Simulation summary

* heavily molybdenum-doped ZnO (P63mc, 6.25% of the zinc replaced, 2.6×10²¹ dopant atoms/cm³), periodic dopants in charge state q = 0, undoped lattice parameters from r2SCAN, w/o SOC: DFT-r2SCAN (remark: not checked against measurements) mean energy of the third-lowest majority-spin Mo d level in the conduction band (above the valence band edge) 3.46 eV, bottom of the third-lowest majority-spin Mo d level in the conduction band (above the valence band edge) 3.03 eV, top of the third-lowest majority-spin Mo d level in the conduction band (above the valence band edge) 4.09 eV, filling of the third-lowest majority-spin Mo d level in the conduction band 0.0 %, share on Mo of the third-lowest majority-spin Mo d level in the conduction band 54 %